DFT-r2SCAN gives TiTaC2(110) [No. 123] (8.8 Å film) a surface energy per unit area of 1.64 J m-2.